Simulation summary

At the r2SCAN level, the (01-12) surface of NiCuSb2 (P-3m1) (no spin) shows a γ$_{surf}$ of 0.8 J m⁻².

At the r2SCAN level, rhombohedral ordered Ba$_{0.4375}$Sr$_{0.5}$Ca$_{0.0625}$O(10-17) (R-3m, rhombohedral) shows a γ$_{surf}$ of 0.7 J m⁻².